Calculated properties

PBEsol run on tetragonal Ca2Rb2H4ClF (I4/mmm) finished: harmonic mean of the directional hole effective masses = 0.769 m_e
SCAN run on tetragonal Sr2OTe (P4/nmm) (remark: doubtful: it includes the strain energy of another functional's geometry) finished: ΔEf = -2.5 eV atom⁻¹
r²SCAN run on Sr2YS3 (P-3m1) finished: N(E) within ~0.2 eV of EF = 0.241 states/eV per atom, Drude plasma energy ħω_p averaged over directions = 3.213 eV, ħω_p,ab = 3.789 eV, intraband plasma frequency ωp (E ∥ c) = 1.505 eV, directionally averaged resistivity–mean free path product = 31.02 10⁻¹⁶ Ω m², basal-plane resistivity scaling figure of merit (ρ0λ) = 22.38 10⁻¹⁶ Ω m²
r²SCAN run on orthorhombic Ni4La4As2SbP (Imm2) finished: ΔEf = -1.1 eV atom⁻¹
SevenNet-0 (machine-learned potential) run on RuPt (P4/mmm) finished: wavenumber of the lowest-lying optical phonon at the Brillouin zone centre (negative if imaginary) = -53.87 cm-1
LDA run on orthorhombic GaPtYCa (Amm2) (remark: doubtful: it relaxed to a cell whose proportions differ from the given one's by over 8%) finished: average volume per atom = 22 Å3/atom
r²SCAN run on In3Al2P3As2 (Imm2), +1% biaxial strain in the (001) plane (remark: without LO-TO splitting) finished: top zone-centre optical mode = 408 cm-1
r²SCAN+SOC run on L21 SnFe2Ti, applied [001]–[110] shear of +5.4% finished: calculated minimum direct energy gap = 0.239 eV
PBEsol run on rhombohedral TaLi3S3Te (R3m) finished: calculated minimum direct energy gap = 2.866 eV
MACE-MPA-0+D3(BJ) (machine-learned potential) run on LiScNiSn (F-43m) finished: average volume per atom = 15 Å3/atom
r²SCAN+rVV10 run on rhombohedral CrBaF6 (R-3m), (0001) biaxial strain, ε∥ = +1%, ε⊥ = 0 finished: net magnetic moment μ = 0.2 μ_B/atom
PET-OMAD-S (machine-learned potential) run on monoclinic ordered In0.25Ga0.75As (Cm) finished: average volume per atom = 24 Å3/atom
HSE06 run on CdCN2 (P21/c), on the lattice of HgCN2 finished: calculated energy band gap = 2.9 eV
PBEsol run on monoclinic Ba4PC (P2/m) finished: ΔEf = -0.1 eV atom⁻¹
PBEsol+U run on MgVO2 (C2/m) finished: maximum spin magnetic moment on a single atom = 2.606 Bohr magnetons
HSE06+D3(BJ) run on HgTe (Pnma) finished: ΔEf = -0.2 eV atom⁻¹ [lab value: HgTe (F-43m): formation enthalpy -33.9 kJ/mol (298 K)]
PBEsol run on orthorhombic Zn6Pd3TiZr2 (Imm2) finished: N(E) within ~0.4 eV of EF = 0.447 states/eV per atom, Voigt–Reuss–Hill shear modulus = 34.99 GPa, Hill-averaged Young's modulus = 96.93 GPa, highest zone-center phonon frequency of the computed cell = 268.4 cm-1, enthalpy of mixing ΔH_mix from the F-43m end members TiPdZn2 and ZrPdZn2 = -0.845 meV atom⁻¹, Poisson's ratio from the Hill-averaged bulk and shear moduli = 0.385
LDA run on tetragonal TlKTe2 (I4/mcm) finished: ΔEf = -0.6 eV atom⁻¹
r²SCAN run on monoclinic Tl2RbKO2 (Cm) finished: average volume per atom = 25 Å3/atom
r²SCAN+D3(BJ)-ATM run on tetragonal SnTi3 (I4/mmm) finished: calculated energy band gap = 0.0 eV
r²SCAN run on trigonal KGeO6I (P312) finished: a = 5.028 Å, c-axis lattice parameter = 6.048 Å, mass density = 4.197 g/cm3, mean distance to the closest neighbouring atom = 1.987 Å, shortest Ge–neighbor distance in the first coordination shell = 1.905 Å, maximum first-shell Ge–neighbour separation r_max = 1.905 Å
PET-OMat-S (machine-learned potential) run on monoclinic GaPt5 (P2/m) finished: highest zone-center phonon frequency of the computed cell = 195.4 cm-1
PET-OMat-S (machine-learned potential) run on anti-ReO3 Cu3N, +1.5% isotropic strain within the (001) plane finished: wavenumber of the lowest-lying optical phonon at the Brillouin zone centre (negative if imaginary) = 93.04 cm-1
PBEsol run on monoclinic ZrCs2BrCl5 (Cm) finished: mean electronic dielectric constant ε∞ = 3.260, directionally averaged long-wavelength refractive index = 1.806
DD-PBE0 run on orthorhombic RbCN (Pmmn), constrained to the KCN lattice finished: calculated energy band gap = 9.3 eV
r²SCAN+D3(BJ) run on monoclinic Nb4C2SeSTe2 (Cm), +1.5% isotropic strain within the (100) plane finished: maximum first-shell Se–neighbour separation r_max = 2.629 Å, strain component in the direction normal to (100) = -0.737 %
HSE06 run on rhombohedral Ga5P2As2Sb (R3m), pressure: 6 GPa finished: calculated minimum direct energy gap = 0.795 eV
PBEsol run on orthorhombic Ga4PAs2N (Amm2) finished: N(E) within ~0.2 eV of EF = 0.108 states/eV per atom
HSE06 run on cubic NiAu (Pm-3m) finished: calculated energy band gap = 0.0 eV
r²SCAN run on Al4SbP3 (P21) finished: calculated minimum direct energy gap = 0.907 eV
HSE06 run on tetragonal ordered Hf0.5Zr0.5N (I41/amd) finished: calculated energy band gap = 0.0 eV
PBEsol run on tetragonal ZnAgSr2 (P4/mmm) finished: ΔEf = -0.2 eV atom⁻¹